Calculated properties

cubic WAg in No. 221
functional: EAM (force field)
energy per atom referenced to the Cmmm structure: 384.2 meV atom⁻¹

PbSrZr2O6 in P4/mmm
functional: r2SCAN
energy per atom referenced to the Cmmm structure: 30.66 meV atom⁻¹